First-principles data

gaseous Ru(O2CH), name: (formato)ruthenium by ωB97M-V//ωB97X-D3(BJ) -> proportion of Ru 4d character in the vertically ionised molecular orbital 97 %, hole-orbital RMS radius (vertical ionisation) 1.1 Å